Simulation summary

## Sn4GeSiC2 (space group Pm)
HSE results
computed energy band gap: 0.00 eV

## Mg4GaSn5 (space group P4/mmm)
r²SCAN+rVV10 results
computed energy band gap: 0.00 eV

## Pd2Ni3In2 (space group C2/m), strained +1.5% in shear between [100] and [010]
r²SCAN results
computed energy band gap: 0.00 eV

## In2TeS4 (space group C2/m)
r²SCAN+D4 results
computed energy band gap: 1.13 eV